| crystal | space group | system | method | remark | result |
|---|---|---|---|---|---|
| cadmium mercury oxide Cd2HgO3 | Imm2 | (010) facet, 10.8 Å film | DFT (r2SCAN) | - | E_surf 0.9 J m⁻² |
| Ti5RhPd4 intermetallic | P4/mmm | - | DFT (PBEsol) | - | B0 180 GPa |
| Ti6CuGa2 intermetallic | P-62m | (10-10) facet, 18.8 Å film | DFT (PBEsol) | - | E_surf 2.2 J m⁻² |
| vanadium palladium nickel germanide VPd2NiGe2 | P21/m | - | optPBE-vdW | doubtful: it includes the strain energy of another functional's geometry | ΔHf -0.3 eV per atom |
| CoCu5Sn6 intermetallic | R-3 | (11-20) facet, 3.5 Å film | HSE03 | doubtful: it includes the strain energy of another functional's geometry | E_surf 0.8 J m⁻² |
| tungsten molybdenum carbide W3MoC4 | Imm2 | - | DFT (PBEsol) | - | frequency of the lowest Γ-point optical mode (negative values denote imaginary frequencies) 179.9 cm⁻¹ |
| Mg2Ag2BiSb | Imma | - | DFT (PBEsol) | - | ΔHf -0.2 eV per atom |
| Mg2GaAl3O8 | R3m | - | hybrid DFT (HSE06) | - | absorption edge at α = 10 μm⁻¹ 6.866 eV; R(589 nm) 6.423 %; n at 589 nm 1.679; k (589 nm) 0.000; n at 193 nm 1.874; k (193 nm) 0.106 |
| Na2PtSe2 | Cmc21 | Cd substituting for Na (8-fold site), 1 in 12 | DFT (r2SCAN) | - | lattice parameter a 3.707 Å; b lattice parameter 10.68 Å; cell parameter along the c axis 11.35 Å; average distance from the dopant site to its 8 nearest neighbors 3.109 Å; change in average atomic volume -0.341 % |
| SrBaCdPbTe4 | P-1 | - | DFT-LDA | doubtful | hole effective mass (harmonic mean over directions) 0.488 mₑ |
| Zn2GeSi2O8 | P-1 | neutral silicon vacancy (VSi), 26-atom cell, from the pure elements | WC | doubtful: it includes the strain energy of another functional's geometry | defect formation energy 12.0 eV |
| D019 Co3Pt | P63/mmc | (0001) surface, 6.1 Å film | CHGNet 0.3.0 (machine-learned potential) | - | E_surf 1.2 J m⁻² |